First-principles data

α-quartz SiO2 (P3221), substitutional Os impurity at the Si site, spin-polarized, total moment 3 μB at charge state -1 and 2 μB at charge state -2, not the lowest-energy structure but a metastable one at charge state -1 by HISS (remark: this method missed its lab check) → transition level above valence band (-1/-2) 6.21 eV, transition level below conduction band (-1/-2) 2.77 eV
the reaction CH2CH* → CH2C* + H* on Si-terminated hexagonal MoSi2(10-11) by r2SCAN+rVV10//rev-vdW-DF2 (remark: the same calculation in rev-vdW-DF2 missed its lab check) → activation barrier from the adsorbed reactant 1.19 eV
H-covered Ru(0001) (1 ML, fcc sites), reaction BuSH → SH* + C4H9* (BuSH = butanethiol), lateral cell area: 1.01 nm² by r2SCAN+rVV10 → Bader charge of the reacting Ru atom at the transition state 0.27 e, Bader charge of the reacting C atom at the transition state -0.06 e, Bader charge of the reacting S atom at the transition state -0.16 e
hydroxyl-terminated α-Al2O3(0001) at a bridging OH coverage of 15.3 nm⁻², Hf atom (bonded to 4 Cl, and to 3 O of the surface) of intact adsorbed HfCl4, coverage 0.73 × 10¹⁴ cm⁻² by r2SCAN on r2SCAN+rVV10 geometries → Bader charge of Hf (ground state) 2.53 e, Bader charge of Hf (with the core hole, counting its charge) 2.54 e, adsorbate's gain of Bader electrons with the core hole (which overstates the charge transfer) 0.32
adsorbed AlCl3 on bare Cu(110), coverage 0.93 × 10¹⁴ cm⁻², molecular state by r2SCAN+rVV10 (remark: this method missed its lab check; counts from the monomer, though the vapour can be largely dimers) → adsorption energy (negative if bound) -2.53 eV
bare Pt(111), reaction [C5H14NSi]* + HfCl4 → Cl* + [C5H14NSi]HfCl3* at a full inhibitor layer of (dimethylamino)trimethylsilane (bound by SiMe3(NMe2) → SiC5H14N* + ½ H2; 1.8 per nm²), 1.67 nm² cell, gas at 10 Pa by transition-state theory on rev-vdW-DF2//r2SCAN+rVV10 (remark: not checked against measurements; from a constrained structure, not a true saddle; the product can fall back, so it assumes a further step that takes 1 s; the top may be a constrained point on the way into the layer; with estimated vibrations) → log10 of the net rate per site in s⁻¹, ignoring competing reactions (150 °C) -5.9, log10 of the net rate per site in s⁻¹, ignoring competing reactions (250 °C) -7.1, log10 of the net rate per site in s⁻¹, ignoring competing reactions (350 °C) -8.0
dimerized Si(100) (2×1) with a monolayer of H, one on each dimer atom, C atom (in C6H10; bonded to 2 H and 2 C; one of 2 alike) of reacted 3-hexyne (inserted into a surface Si-Si bond), coverage 0.85 × 10¹⁴ cm⁻² by HSE06 ΔSCF on r2SCAN+rVV10 geometries (remark: other products may be lower) → core-level C 1s binding energy (from the vacuum level of the adsorbate-free surface, calibrated to one measured line) 289.52 eV
amorphous In-Ga-Zn-O (In:Ga:Zn = 1:1:2), O atom (bonded to 1 In and 3 Zn; 3.82 Å from the defect) at interstitial H (charge -1; as H on metal; nearest metals In at 1.8 Å, In at 2.0 Å, In at 2.9 Å, Zn at 3.0 Å and Zn at 3.0 Å) by r²SCAN (remark: such values missed their lab check; a learned potential made the glass; usually not the lowest form at this charge; includes a lasting rearrangement of the glass) → quadrupole coupling C_Q of ¹⁷O -4.01 MHz, field-gradient asymmetry η 0.89
gaseous PCl4, name: phosphorus tetrachloride by r2SCAN-D4//ωB97X-D3(BJ) (remark: not checked against measurements) → vertical ionization energy 8.86 eV, adiabatic ionization energy 7.06 eV, vertical electron affinity 2.25 eV, adiabatic electron affinity 3.52 eV, anion vertical detachment energy 4.32 eV
bare TiN(100) surface, Ru atom (in O3Ru; bonded to 3 O, and to N of the surface) of the adsorbed product of the step RuO4 → RuO3* + O*, coverage 0.86 × 10¹⁴ cm⁻² by RPBE ΔSCF on r2SCAN+rVV10 geometries (remark: not checked against measurements; may be in another magnetic state; the product may have lower forms; less sure for a transition metal in a compound) → core-level Ru 3d5/2 binding-energy shift (relative to Ru bonded to 4 O in gaseous RuO4, after adding the adsorbate-free surface's work function) -12.44 eV
gas-phase dissociative electron attachment e⁻ + Te(iPr) → Te + iPr⁻ by CCSD(T)//ωB97X-D3(BJ) (remark: not checked against measurements; a structure keeps a stray imaginary mode) → thermochemical threshold energy at 0 K 2.28 eV
[Ta(C2O4)(OH)3(H2O)](aq) + C2H2O4(aq) = [TaO(C2HO4)(C2O4)(H2O)2](aq) + H2O, ligand, in any protonation state: oxalate by DLPNO-CCSD(T)/CBS//B3LYP-D4 plus ωB97M-V/SMD solvation with no outer waters (remark: not checked against measurements, and ωB97M-V/SMD's mean absolute error on binding constants is 8.1 log units) → log10 of the equilibrium constant at 25 °C 1.1
the Σ11 (113)[1-10] symmetric tilt grain boundary in rock-salt ZrN by RPBE (remark: not checked against measurements) → work of separation 1.92 J/m²
Al(CH3)3* fragmentation step giving Al(CH3)2* + CH3* on an Mo(111) slab by r2SCAN+rVV10//rev-vdW-DF2 (remark: this method puts whole depositions too far uphill) → reaction energy (each species adsorbed separately) 0.02 eV
hydroxylated (-111) face of monoclinic-phase HfO2 bearing 2.3 terminal and 2.3 bridging OH groups per square nanometer, C atom (bonded to O and Co, and to O of the surface) of intact adsorbed CoCp(CO)2, coverage 0.76 × 10¹⁴ cm⁻² by PBEsol ΔSCF on r2SCAN+rVV10 geometries (remark: its lab check passed, but had no case like this; a bond of the surface opens; less sure, as electrons probably drifted into a level that the hole pulls down) → core-level C 1s binding energy (from the vacuum level of the adsorbate-free surface, calibrated to one measured line) 292.37 eV
β-Si3N4 (P63/m), nitrogen–silicon divacancy, charge -3, on the N site with 3 Si at 1.73 Å, atom: Si with 3 N at 1.77 to 1.80 Å, 1.5 Å from the defect by r2SCAN ΔSCF (remark: such values missed their lab check; the frozen core may make Si's shifts 10 to 20% too large) → core-level Si 2p binding-energy shift (relative to the perfect crystal) -1.46 eV, initial-state part of the Si 2p shift (relative to the perfect crystal) -0.95 eV, final-state (screening) part of the Si 2p shift (relative to the perfect crystal) -0.51 eV